GaAs(111)B-2×2 free of foreign adsorbates, reaction HCl(g) → Cl* + H* (dissociative adsorption) at two atoms of one trimer (bare As and bare As), 1.66 nm² cell; r²SCAN+rVV10; Cl-As distance in the product between the atoms that were meant to bond 2.80 Å; d_H-As (new bond, final state) 1.50 angstrom